First-principles data

According to HSE06 hybrid DFT, Cd₃SSe₃Zn (space group P3m1) (+1.5% uniaxial strain along [1-100]) has a mean lateral strain ε_lat of -0.507 %.
At the GGA-PBEsol level, Al₃GaMn (space group Imma) (-0.75% biaxial strain in the (001) plane) shows an average volume per atom of 15.0 A^3/atom.
According to HISS, GeRh₈ (space group I4/mmm) has a theoretical band-gap energy of 0.00 eV.
According to optB88-vdW, Nb (niobium) has a N(E) within ~0.2 eV of E_F of 1.626 states/eV per atom and a Fermi-surface average of v_F of 5.363 10⁵ m/s.
At the GGA-PBEsol level, HfRu₂Ti₂V₂Zr (space group P-4m2) (on the lattice of HfZrTi2Mn2Ru2) shows an elastic stiffness c13 of 133.9 GPa, an elastic stiffness c33 of 305.0 GPa, an elastic stiffness c44 of 64.01 GPa, a maximum atom-resolved spin moment of 1.094 μB, a ν_VRH of 0.332 and a longitudinal acoustic velocity (polycrystalline average) of 5.524 km/s.
At the r2SCAN meta-GGA level, Ag2CuSnTe4 (space group Ama2) shows an average volume per atom of 30.9 A^3/atom.
According to r2SCAN+D3(BJ), Hf2Sn3S2Se8 (space group P3m1) (+3% biaxial strain in the (0001) plane) has a theoretical E_g^dir of 1.281 eV.
At the r2SCAN-L level, C₆H₈N₈Se₈ (space group C2/m) (at 3 GPa) shows a theoretical band-gap energy of 0.00 eV.
At the GLLB-SC level, ScGaAl2O6 (space group P-3m1) (+3% uniaxial strain along [0001]) shows a theoretical band-gap energy of 5.83 eV.
At the OFR2 level, AgInSe₂ (silver indium selenide) (space group Ama2) (remark: doubtful: it includes the strain energy of another functional's geometry) shows a ΔH_f of -0.42 eV atom⁻¹. When AgInSe2 (I-42d) is measured, the formation enthalpy is -241.8 kJ/mol.
At the HSE06+D3 level, S₆SnZr₂ (space group P-3m1) (-1.2% biaxial strain in the (0001) plane) shows a theoretical E_g^dir of 2.405 eV, a harmonic mean of the directional hole effective masses of 0.404 m₀, an elastic strain energy of 3.613 meV per atom and a mean in-plane stress σ_∥ (positive = tensile) of -2.033 GPa.
According to r2SCAN meta-GGA, AgIr₂Ru₄ (space group Imm2) (at 4 GPa) has a lattice parameter along the a axis of 2.701 Å, a length of lattice vector b of 3.799 Å, a c of 19.19 Å, a volumetric mass density of 15.12 g cm⁻³, an average distance from each atom to its closest neighbor of 2.647 Å and a shortest Ag–neighbor distance in the first coordination shell of 2.701 Å.
According to r2SCAN meta-GGA, C₄FeHgN₄S₄ (space group I-4) has a ΔH_f of 0.09 eV atom⁻¹.
At the MEAM (force field) level, CoCr₈ (space group I4/mmm) (+3% biaxial strain in the (001) plane) shows an average volume per atom of 12.2 A^3/atom.
At the GGA-PBEsol level, C₃In₅N (space group P6₃mc) shows a K_0 of 111 GPa.
According to r2SCAN+D3(BJ), C₉H₇P₃ (space group P-1) (-1% biaxial strain in the (001) plane) has an average volume per atom of 12.9 A^3/atom.
According to GGA-PBEsol, Al₂Ni₄SnY (space group R-3m) has a lowest zone-centre optic mode frequency (negative when imaginary) of 81.96 cm⁻¹.
At the PBEsol+DMFT level, Ba₃Ni₂O₆ (space group I4/mmm) (-0.8% biaxial strain in the (100) plane) shows a largest long-lived d-shell local moment in the paramagnetic state of 0.924 μB, a largest instantaneous d-shell magnetic moment of 1.475 μB and a QP mass enhancement of 2.758.
At the HSEsol level, AsSeBr (space group P3m1) shows a photon energy at which the absorption coefficient reaches 10 μm⁻¹ of 1.896 eV, a reflectivity at 589 nm of 38.21 %, a 589 nm refractive index of 4.137, an extinction coefficient at 589 nm of 0.627, a 193 nm refractive index of 0.716 and an extinction coefficient at 193 nm of 2.180.
At the MACE-MPA-0 (machine-learned potential) level, Li5CuO2Te (space group P4/mmm) shows an average volume per atom of 15.2 A^3/atom.
At the r2SCAN meta-GGA level, GaIn₅Te₈ (space group I-4) (at 2 GPa) shows an average volume per atom of 31.2 A^3/atom.
According to GGA-PBEsol, Co₂CuZr₃ (space group P4/mmm) has a ΔH_f of -0.25 eV atom⁻¹.
At the DD-PBE0 level, HgMg₂Se₄Zn (space group Cm) (+2% uniaxial strain along [100]) shows a theoretical band-gap energy of 1.86 eV.
According to SevenNet-0 (machine-learned potential), Zr3Ni2Cu (space group P4/mmm) has an average volume per atom of 16.8 A^3/atom.
According to GGA-PBEsol, CrPt3 (space group P63/mmc) (spins up-up-down-down) has a theoretical band-gap energy of 0.00 eV.
At the PET-MAD-S 1.6 (machine-learned potential) level, AuCuIn₂Sb₄ (space group P3m1) shows an average volume per atom of 25.2 A^3/atom.
According to GGA-PBEsol, La₂Ni₂O₅ (space group C2/c) (at 4 GPa) has a total magnetic moment per atom of 0.13 μB per atom.
At the HSE06 hybrid DFT level, CaCu₂Se₃SiTe (space group Cm) (Cm order with 44% unlike pairs) (remark: doubtful: it includes the strain energy of another functional's geometry) shows a ΔE relative to the Cm ordered structure (54% unlike pairs) of 4.984 meV per atom.
At the r2SCAN meta-GGA level, a 2D sheet of In₂SeTe shows a lattice parameter along the a axis of 4.189 Å, an average distance from each atom to its closest neighbor of 2.750 Å and a vertical distance between the top and bottom atoms of 5.427 Å.
According to HSE06 hybrid DFT, Cu₄Si (space group I4/m) (+1% uniaxial strain along [110], other dimensions held) has a N(E) within ~0.2 eV of E_F of 0.179 states/eV per atom.
At the r2SCAN meta-GGA level, Gd₃NbO₇ (space group C222₁) (+4.5% shear strain between [010] and [100]) shows a theoretical band-gap energy of 2.96 eV.
At the DFT-LDA level, CoH₆LiNa₂ (space group Fm-3m) shows a K_0 of 49 GPa.